Calculated properties

| crystal | space group | case | functional | remark | result |
|---|---|---|---|---|---|
| LaAgOSe | P4/nmm, no. 129 | (1 0 0) face, 4.1 Å thick film | DFT-HSE06 | - | γ$_{surf}$ 0.65 J/m^2 |
| Y6RhZn5 | Cmmm | (010) surface, 22.2 Å film | DFT-r2SCAN | - | γ$_{surf}$ 1.20 J/m^2 |
| CaZn$_{4}$Al$_{2}$ | I4/mmm, no. 139 | (1 0 1) face, 4.1 Å thick film | DFT-PBEsol | doubtful | vacuum work function 4.50 eV |
| Hf2B3 | Cmcm | - | DFT-HSE06 | - | D(E) averaged from about 0.2 eV below to about 0.2 eV above E$_{F}$ 0.179 states/eV per atom |
| Al$_{2}$O$_{3}$ | C2/c, no. 15 | (0 1 0) face, 11.5 Å thick film | DFT-HSE06 | - | ionisation energy 8.21 eV |
| Rb$_{2}$MgZn$_{2}$Se$_{4}$ | C2/m, no. 12 | (0 1 0) face, 8.0 Å thick film | DFT-PBEsol | - | ionisation energy 4.36 eV |
| RhTe$_{6}$Br$_{3}$ | R-3c, no. 167 | selenium substituting for tellurium, 4.17% Se-doped | HSE06+D3(BJ) | - | calculated maximum gap around the Fermi energy 1.763 eV; calculated gap between the highest occupied and lowest unoccupied levels 1.763 eV |
| TiVPd$_{4}$ | C2/m, no. 12 | - | optPBE-vdW | - | D(E) averaged from about 0.4 eV below to about 0.4 eV above E$_{F}$ 0.868 states/eV per atom |
| Cs2N3Cl | P4/mbm | - | DFT-r2SCAN | doubtful | hole eff. mass (directional harmonic avg.) 2.766 m_0 |
| In$_{4}$GaPAs$_{4}$ | Cm, no. 8 | - | r²SCAN+SOC | - | formation energy -0.40 eV/atom |
| Nb$_{6}$Mn$_{3}$O$_{11}$ | P-3m1, no. 164 | neutral vacancy on the oxygen sublattice (next to 2 Mn and 2 Nb), periodic cell with 40 atoms | DFT-PBEsol | not the ground state; doubtful: the moment doesn't fit the electron count, so bands are partly filled on this k-mesh | total spin magnetic moment of the cell 28.88 μ_B; highest spin moment of any atom 4.190 μ_B |
| MgCd$_{5}$Se$_{6}$ | R3, no. 146 | arsenic substituting for selenium (site 2 of 4), site fraction 1/12 | DFT-HSE06 | doubtful: it includes the strain energy of another functional's geometry | substitutional energy 2.53 eV |